Simulation summary

We ran a mean-field microkinetic model on r2SCAN+rVV10//rev-vdW-DF2 (worse than guessing on published processes) on the IrCl₃/CH₃CH₂OH thermal ALD process for Ir on Ir(111) (doses: 10 Pa for 2 s then 100 Pa for 10 s, with 5 s purges) (remark: this model missed its lab check; unlimited, CVD-like growth from an endless supply of gas) and found that its net number of Ir atoms deposited per unit area per cycle at 300 °C is 1.9 atoms/nm².